An O atom (bonded to 3 Ga; 2.63 Å from the defect) at interstitial H (charge -1; as H on metal; nearest metals Ga at 1.6 Å, Ga at 2.1 Å, In at 2.9 Å, Ga at 3.0 Å and Ga at 3.0 Å) in amorphous In-Ga-O with In:Ga = 1:5 was studied in r²SCAN (remark: such values missed their lab check; a learned potential made the glass; usually not the lowest form at this charge), where its electric quadrupole coupling constant C_Q of the O-17 nucleus equals 5.65 MHz and its η<sub>Q</sub> equals 0.46. Within HSE06 on r2SCAN geometries, an O atom (bonded to 4 In; 2.61 Å from the defect) at interstitial H (charge +1; as a hydroxyl; nearest metals Zn at 2.2 Å, Zn at 2.5 Å, In at 2.6 Å, In at 2.6 Å and In at 2.8 Å) in amorphous In-Zn-O with In:Zn = 1:2 (remark: such values missed their lab check; a learned potential made the glass) is found to have an electric quadrupole coupling constant C_Q of the O-17 nucleus of 1.48 MHz. An O atom (bonded to 1 In and 2 Ga; to 1 In and 3 Ga without the defect; 3.62 Å from the defect) at an O vacancy (charge 0; the missing O was bonded to 2 In and 1 Ga; nearest metals Ga at 1.4 Å, In at 2.1 Å, In at 2.5 Å, Ga at 2.9 Å and Ga at 3.3 Å) in amorphous In-Ga-O with In:Ga = 1:2 was studied in r²SCAN (remark: such values missed their lab check; a learned potential made the glass), where its electric quadrupole coupling constant C_Q of the O-17 nucleus equals 5.71 MHz and its η<sub>Q</sub> equals 0.63. Within HSE06 on r2SCAN geometries, an O atom (neighbours Zn at 1.99 Å (which has 4 O), Zn at 2.00 Å (4 O), In at 2.09 Å (4 O), In at 2.23 Å (5 O); 2.73 Å from the defect) at interstitial H (charge -1; as H on metal; nearest metals In at 1.8 Å, Zn at 2.7 Å, In at 2.8 Å, Zn at 2.9 Å and Zn at 2.9 Å) in amorphous In-Zn oxide (In:Zn = 1:5) (remark: such values missed their lab check; a learned potential made the glass; usually not the lowest form at this charge; includes a lasting rearrangement of the glass) is found to have an electric quadrupole coupling constant C_Q of the O-17 nucleus of 3.21 MHz and a η<sub>Q</sub> of 0.38. Within HSE06 on r2SCAN geometries, an O atom (bonded to 2 In and 1 Ga; to 2 In, 1 Ga and 1 Zn without the defect; 2.20 Å from the defect) at interstitial H (charge -1; as a hydroxyl; nearest metals Zn at 2.3 Å, Ga at 2.3 Å, In at 2.5 Å, Ga at 2.8 Å and Ga at 3.0 Å) in In-Ga-Zn oxide (amorphous, 1:4:1 metal atomic ratio) (remark: such values missed their lab check; a learned potential made the glass; metals trap two of the electrons, and in HSE06 such forms are almost never as stable as charge +1) is found to have an electric quadrupole coupling constant C_Q of the O-17 nucleus of 5.06 MHz. Within r²SCAN, an O atom (bonded to 3 In; 3.25 Å from the defect) at interstitial H (charge -1; as a hydroxyl; nearest metals Ga at 2.5 Å, In at 2.7 Å, Ga at 2.7 Å, In at 2.9 Å and Ga at 3.1 Å) in In-Ga-Zn oxide (amorphous, 3:1:1 metal atomic ratio) (remark: such values missed their lab check; a learned potential made the glass; it may ionize in a larger cell; metals trap two of the electrons, and in HSE06 such forms are almost never as stable as charge +1; includes a lasting rearrangement of the glass) is found to have an electric quadrupole coupling constant C_Q of the O-17 nucleus of 4.05 MHz and a η<sub>Q</sub> of 0.15. An O atom (bonded to 1 Ga and 3 Zn; 3.06 Å from the defect) (the lower in coupling of 2 such) at interstitial H (charge -1; as H on metal; nearest metals Zn at 1.6 Å, In at 1.9 Å, Ga at 2.5 Å, Ga at 3.0 Å and Ga at 3.4 Å) in In-Ga-Zn oxide (amorphous, 1:1:2 metal atomic ratio) was studied in r²SCAN (remark: such values missed their lab check; a learned potential made the glass; usually not the lowest form at this charge; includes a lasting rearrangement of the glass), where its electric quadrupole coupling constant C_Q of the O-17 nucleus equals -2.31 MHz and its η<sub>Q</sub> equals 0.20. An O atom (bonded to 4 In; 2.94 Å from the defect) at an O vacancy holding one H (charge +1; as H on metal; the missing O was bonded to 4 In; nearest metals In at 2.0 Å, In at 2.2 Å, In at 2.3 Å, In at 2.6 Å and In at 3.6 Å) in amorphous In-Ga oxide (In:Ga = 2:1) was studied in r²SCAN (remark: such values missed their lab check; a learned potential made the glass), where its electric quadrupole coupling constant C_Q of the O-17 nucleus equals -1.86 MHz and its η<sub>Q</sub> equals 0.81. An O atom (of a hydroxyl; neighbours Zn at 2.00 Å (which has 4 O), In at 2.26 Å (5 O), In at 2.40 Å (5 O); H at 0.983 Å; 0.98 Å from the defect) at interstitial H (charge +1; as a hydroxyl; nearest metals Zn at 2.6 Å, In at 2.7 Å, In at 3.0 Å, In at 3.0 Å and In at 3.0 Å) in In-Ga-Zn oxide (amorphous, 2:1:1 metal atomic ratio) was studied in LAK on r2SCAN geometries (remark: such values missed their lab check; a learned potential made the glass; includes a lasting rearrangement of the glass), where its electric quadrupole coupling constant C_Q of the O-17 nucleus equals -5.58 MHz and its η<sub>Q</sub> equals 0.16. Within LAK on r2SCAN geometries, an O atom (bonded to 2 In, 1 Ga and 1 Zn; 3.33 Å from the defect) at interstitial H (charge +1; as a hydroxyl; nearest metals Zn at 2.4 Å, In at 2.5 Å, Zn at 2.7 Å, In at 2.8 Å and Ga at 2.8 Å) in In-Ga-Zn oxide (amorphous, 3:1:2 metal atomic ratio) (remark: such values missed their lab check; a learned potential made the glass; the sign means little, as η is near 1) is found to have an electric quadrupole coupling constant C_Q of the O-17 nucleus of -1.00 MHz. An O atom (bonded to 1 Ga and 3 Zn; 3.75 Å from the defect) at interstitial H (charge +1; as a hydroxyl; nearest metals Zn at 2.4 Å, Ga at 2.5 Å, Zn at 2.6 Å, Zn at 2.6 Å and Zn at 2.8 Å) in amorphous Ga-Zn oxide (Ga:Zn = 1:5) was studied in HSE06 on r2SCAN geometries (remark: such values missed their lab check; a learned potential made the glass; includes a lasting rearrangement of the glass; the sign means little, as η is near 1), where its electric quadrupole coupling constant C_Q of the O-17 nucleus equals 3.10 MHz. Within LAK on r2SCAN geometries, an O atom (bonded to 2 In and 2 Zn; 2.65 Å from the defect) at an O vacancy with one H 3.6 Å away (charge -1; as H on metal; the missing O was bonded to 2 In and 2 Zn; the metals nearest to the vacant site are In at 1.8 Å, In at 2.1 Å, Zn at 2.3 Å, Zn at 2.4 Å and In at 3.5 Å) in In-Ga-Zn oxide (amorphous, 1:1:4 metal atomic ratio) (remark: such values missed their lab check; a learned potential made the glass; it may ionize in a larger cell; metals trap two of the electrons, and in HSE06 such forms are almost never as stable as charge +1) is found to have an electric quadrupole coupling constant C_Q of the O-17 nucleus of -1.51 MHz. Within LAK on r2SCAN geometries, an O atom (bonded to 1 In, 1 Ga and 1 Zn at 1.84 to 2.15 Å) in In-Ga-Zn oxide (amorphous, 5:1:6 metal atomic ratio) (defect-free, quenched sample 5) (remark: such values missed their lab check; a learned potential made the glass) is found to have an electric quadrupole coupling constant C_Q of the O-17 nucleus of 3.17 MHz. An O atom (bonded to 3 Ga at 1.84 to 2.01 Å) in amorphous Ga-Zn-O with Ga:Zn = 1:1 (defect-free, quenched sample 4) was studied in LAK on r2SCAN geometries (remark: such values missed their lab check; a learned potential made the glass), where its electric quadrupole coupling constant C_Q of the O-17 nucleus equals 4.79 MHz. An O atom (bonded to 1 In, 2 Ga and 1 Zn; 3.93 Å from the defect) at interstitial H (charge +1; as a hydroxyl; nearest metals Ga at 2.4 Å, Ga at 2.5 Å, Zn at 2.9 Å, In at 3.1 Å and Ga at 3.2 Å) in In-Ga-Zn oxide (amorphous, 1:2:1 metal atomic ratio) was studied in HSE06 on r2SCAN geometries (remark: such values missed their lab check; a learned potential made the glass), where its electric quadrupole coupling constant C_Q of the O-17 nucleus equals -2.26 MHz. Within r2SCAN with semicore states, an O atom (bonded to 1 Ga and 3 Zn at 1.88 to 2.06 Å) in amorphous Ga-Zn-O with Ga:Zn = 1:2 (defect-free, quenched sample 6) (remark: such values missed their lab check; a learned potential made the glass) is found to have an electric quadrupole coupling constant C_Q of the O-17 nucleus of -2.03 MHz. An O atom (bonded to 4 In at 2.07 to 2.30 Å) in In-Ga-Zn oxide (amorphous, 3:2:1 metal atomic ratio) (defect-free, quenched sample 6) was studied in r2SCAN with semicore states (remark: such values missed their lab check; a learned potential made the glass), where its electric quadrupole coupling constant C_Q of the O-17 nucleus equals -1.61 MHz. An O atom (bonded to 1 In, 1 Ga and 2 Zn; 3.71 Å from the defect) at interstitial H (charge +1; as a hydroxyl; nearest metals In at 2.6 Å, In at 2.7 Å, In at 2.8 Å, In at 2.9 Å and Ga at 3.1 Å) in In-Ga-Zn oxide (amorphous, 4:2:3 metal atomic ratio) was studied in LAK on r2SCAN geometries (remark: such values missed their lab check; a learned potential made the glass), where its electric quadrupole coupling constant C_Q of the O-17 nucleus equals -2.39 MHz. Within LAK on r2SCAN geometries, an O atom (neighbours In at 2.08 Å (which has 3 O), In at 2.12 Å (5 O), In at 2.26 Å (5 O), In at 2.52 Å (6 O); 2.87 Å from the defect) at an O vacancy (charge 0; the missing O was bonded to 4 In; nearest metals In at 1.4 Å, In at 2.1 Å, In at 2.2 Å, In at 2.5 Å and In at 3.8 Å) in amorphous In-Ga-Zn oxide (In:Ga:Zn = 10:1:1) (remark: such values missed their lab check; a learned potential made the glass; it may ionize in a larger cell; the sign means little, as η is near 1) is found to have an electric quadrupole coupling constant C_Q of the O-17 nucleus of 2.49 MHz and a η<sub>Q</sub> of 0.96. An O atom (bonded to 3 Ga at 1.85 to 1.90 Å) (the higher in coupling of 2 such) in amorphous Ga-Zn oxide (Ga:Zn = 5:1) (defect-free, quenched sample 3) was studied in LAK on r2SCAN geometries (remark: such values missed their lab check; a learned potential made the glass), where its electric quadrupole coupling constant C_Q of the O-17 nucleus equals 5.82 MHz. Within LAK on r2SCAN geometries, an O atom (bonded to 3 Ga; 3.92 Å from the defect) at interstitial H (charge -1; as a hydroxyl; nearest metals Ga at 2.4 Å, Zn at 2.7 Å, Ga at 2.7 Å, Ga at 3.0 Å and Zn at 3.1 Å) in amorphous Ga-Zn-O with Ga:Zn = 2:1 (remark: such values missed their lab check; a learned potential made the glass; metals trap two of the electrons) is found to have an electric quadrupole coupling constant C_Q of the O-17 nucleus of 5.50 MHz. An O atom (bonded to 1 In and 3 Zn; 3.47 Å from the defect) at an O vacancy (charge 0; the missing O was bonded to 4 Zn; nearest metals Zn at 1.6 Å, Zn at 1.8 Å, Zn at 1.9 Å, Zn at 2.1 Å and Zn at 3.5 Å) in amorphous In-Zn-O with In:Zn = 1:3 was studied in HSE06 on r2SCAN geometries (remark: such values missed their lab check; a learned potential made the glass), where its electric quadrupole coupling constant C_Q of the O-17 nucleus equals -1.75 MHz. Within HSE06 on r2SCAN geometries, an O atom (bonded to 2 In and 1 Zn; to 3 In and 1 Zn without the defect; 3.92 Å from the defect) at an O vacancy (charge +2; the missing O was bonded to 2 In and 1 Ga; nearest metals In at 2.0 Å, Ga at 2.1 Å, Ga at 2.5 Å, In at 2.7 Å and Ga at 3.3 Å) in a-InGaZnO<sub>4</sub> model prepared by cooling at 3 K/ps (remark: such values missed their lab check; a learned potential made the glass; the sign means little, as η is near 1) is found to have an electric quadrupole coupling constant C_Q of the O-17 nucleus of -3.52 MHz. An O atom (bonded to 2 Ga and 1 Zn at 1.82 to 2.05 Å) in In-Ga-Zn oxide (amorphous, 1:3:6 metal atomic ratio) (defect-free, quenched sample 7) was studied in r2SCAN with semicore states (remark: such values missed their lab check; a learned potential made the glass), where its electric quadrupole coupling constant C_Q of the O-17 nucleus equals 5.41 MHz. An O atom (bonded to 4 In; 2.72 Å from the defect) at an O vacancy (charge 0; the missing O was bonded to 4 In; nearest metals In at 1.7 Å, In at 2.2 Å, In at 2.3 Å, In at 2.6 Å and In at 3.8 Å) in a-In<sub>2</sub>O<sub>3</sub> was studied in LAK on r2SCAN geometries (remark: such values missed their lab check; a learned potential made the glass; it may ionize in a larger cell; includes a lasting rearrangement of the glass; the sign means little, as η is near 1), where its electric quadrupole coupling constant C_Q of the O-17 nucleus equals 3.81 MHz. Within HSE06 on r2SCAN geometries, an O atom (bonded to 1 In and 2 Ga; 2.66 Å from the defect) at an O vacancy holding one H (charge +1; as H on metal; the missing O was bonded to 3 In and 1 Ga; nearest metals In at 2.3 Å, In at 2.4 Å, Ga at 2.4 Å, In at 2.5 Å and Ga at 2.8 Å) in amorphous In-Ga-Zn oxide (In:Ga:Zn = 2:3:1) (remark: such values missed their lab check; a learned potential made the glass) is found to have an electric quadrupole coupling constant C_Q of the O-17 nucleus of 5.62 MHz. An O atom (bonded to 1 In and 2 Ga; 2.69 Å from the defect) at an O vacancy holding two H (charge 0; as two H on metals; the missing O was bonded to 2 In and 2 Ga; nearest metals Ga at 2.2 Å, Ga at 2.2 Å, In at 2.3 Å, In at 2.8 Å and In at 3.4 Å) in amorphous In-Ga-O with In:Ga = 1:1 was studied in r²SCAN (remark: such values missed their lab check; a learned potential made the glass), where its electric quadrupole coupling constant C_Q of the O-17 nucleus equals 6.00 MHz and its η<sub>Q</sub> equals 0.62. An O atom (bonded to 3 In and 1 Zn at 1.98 to 2.30 Å) (the lower in coupling of 2 such) in amorphous In-Zn-O with In:Zn = 2:1 (defect-free, quenched sample 6) was studied in LAK on r2SCAN geometries (remark: such values missed their lab check; a learned potential made the glass), where its electric quadrupole coupling constant C_Q of the O-17 nucleus equals 1.50 MHz. An O atom (bonded to 1 In and 2 Ga at 1.82 to 2.15 Å) in In-Ga-Zn oxide (amorphous, 1:3:2 metal atomic ratio) (defect-free, quenched sample 8) was studied in r2SCAN with semicore states (remark: such values missed their lab check; a learned potential made the glass), where its electric quadrupole coupling constant C_Q of the O-17 nucleus equals 5.13 MHz. Within LAK on r2SCAN geometries, an O atom (bonded to 3 In; 3.09 Å from the defect) at an O vacancy holding two H (charge +2; as one H on metal and a hydroxyl; the missing O was bonded to 4 In; nearest metals In at 2.2 Å, In at 2.2 Å, In at 2.2 Å, In at 2.7 Å and In at 3.8 Å) in amorphous In-Ga oxide (In:Ga = 3:1) (remark: such values missed their lab check; a learned potential made the glass) is found to have an electric quadrupole coupling constant C_Q of the O-17 nucleus of 4.05 MHz. An O atom (bonded to 3 Ga; 3.63 Å from the defect) (the higher in coupling of 2 such) at an O vacancy (charge +2; the missing O was bonded to 3 Ga; nearest metals Ga at 1.7 Å, Ga at 2.1 Å, Ga at 2.8 Å, Ga at 3.1 Å and Ga at 3.6 Å) in a-Ga<sub>2</sub>O<sub>3</sub> was studied in r²SCAN (remark: such values missed their lab check; a learned potential made the glass; includes a lasting rearrangement of the glass), where its electric quadrupole coupling constant C_Q of the O-17 nucleus equals 6.39 MHz and its η<sub>Q</sub> equals 0.21. Within LAK on r2SCAN geometries, an O atom (bonded to 3 In and 2 Zn at 2.18 to 2.34 Å) in amorphous In-Ga-Zn oxide (In:Ga:Zn = 4:1:1) (defect-free, quenched sample 6) (remark: such values missed their lab check; a learned potential made the glass; the sign means little, as η is near 1) is found to have an electric quadrupole coupling constant C_Q of the O-17 nucleus of -2.08 MHz.